Simulation summary

Calculations on ordered Cd0.25Zn0.75Te in Amm2 with DFT-PBEsol yield a volume of 29.5 Å³/atom.
With r2SCAN+D3(BJ), we obtain for the copper gallium iodide CuGaI4 in P2/m (under 1.5 GPa) a longest distance from Cu to its first shell of neighbours of 2.792 Å and a change in volume of -5.757 %.